First-principles data

With rVV10, we obtain for cubic Ir<sub>3</sub>Ge (space group Pm-3m, cubic) an elastic modulus C<sub>44</sub> of 136.8 GPa, a ν<sub>VRH</sub> of 0.317, a speed of sound (longitudinal, polycrystalline) of 4.655 km s⁻¹, an aggregate shear-wave velocity V<sub>S</sub> of 2.410 km s⁻¹ and an elastic-constant Debye temperature T<sub>D</sub> of 325.1 K.
Calculations on tetragonal La<sub>2</sub>PdZnP<sub>2</sub>O<sub>2</sub> (space group P-4m2, tetragonal) with MACE-MPA-0 (machine-learned potential) yield an elastic modulus C<sub>44</sub> of 39.46 GPa, a ν<sub>VRH</sub> of 0.292, a speed of sound (longitudinal, polycrystalline) of 4.724 km s⁻¹, an aggregate shear-wave velocity V<sub>S</sub> of 2.561 km s⁻¹ and an elastic-constant Debye temperature T<sub>D</sub> of 327.4 K.
Calculations on hexagonal YLuCu<sub>2</sub>Si<sub>2</sub> (space group P-6m2, hexagonal) with PET-OMat-S (machine-learned potential) yield an elastic modulus C<sub>44</sub> of 67.25 GPa, a ν<sub>VRH</sub> of 0.234, a speed of sound (longitudinal, polycrystalline) of 5.083 km s⁻¹, an aggregate shear-wave velocity V<sub>S</sub> of 2.993 km s⁻¹ and an elastic-constant Debye temperature T<sub>D</sub> of 376.8 K.
Calculations on Zr2NbSb (space group P4/mmm) with PET-OMat-S (machine-learned potential) yield an elastic modulus C<sub>44</sub> of 42.58 GPa, a ν<sub>VRH</sub> of 0.318, a speed of sound (longitudinal, polycrystalline) of 4.795 km s⁻¹, an aggregate shear-wave velocity V<sub>S</sub> of 2.475 km s⁻¹ and an elastic-constant Debye temperature T<sub>D</sub> of 297.8 K.
With PET-OMat-S (machine-learned potential), we obtain for Sr5CaLi4 (space group P4/mmm) an elastic modulus C<sub>44</sub> of 8.82 GPa, a ν<sub>VRH</sub> of 0.285, a speed of sound (longitudinal, polycrystalline) of 3.142 km s⁻¹, an aggregate shear-wave velocity V<sub>S</sub> of 1.722 km s⁻¹ and an elastic-constant Debye temperature T<sub>D</sub> of 166.9 K.
Calculations on rhombohedral Nb<sub>6</sub>Pt<sub>7</sub> (space group R-3m, rhombohedral) with PET-OMat-S (machine-learned potential) yield an elastic modulus C<sub>44</sub> of 40.02 GPa, a ν<sub>VRH</sub> of 0.340, a speed of sound (longitudinal, polycrystalline) of 4.711 km s⁻¹, an aggregate shear-wave velocity V<sub>S</sub> of 2.322 km s⁻¹ and an elastic-constant Debye temperature T<sub>D</sub> of 301.9 K.
Calculations on tetragonal Sc<sub>5</sub>Ag<sub>4</sub>Al (space group P4/mmm, tetragonal) with MACE-MPA-0 (machine-learned potential) yield an elastic modulus C<sub>44</sub> of 52.52 GPa, a ν<sub>VRH</sub> of 0.283, a speed of sound (longitudinal, polycrystalline) of 4.573 km s⁻¹, an aggregate shear-wave velocity V<sub>S</sub> of 2.515 km s⁻¹ and an elastic-constant Debye temperature T<sub>D</sub> of 306.4 K.
Calculations on tetragonal YZrGe (space group P4/nmm, tetragonal) with MACE-MPA-0 (machine-learned potential) yield an elastic modulus C<sub>44</sub> of 45.36 GPa, a ν<sub>VRH</sub> of 0.255, a speed of sound (longitudinal, polycrystalline) of 4.812 km s⁻¹, an aggregate shear-wave velocity V<sub>S</sub> of 2.761 km s⁻¹ and an elastic-constant Debye temperature T<sub>D</sub> of 320.3 K.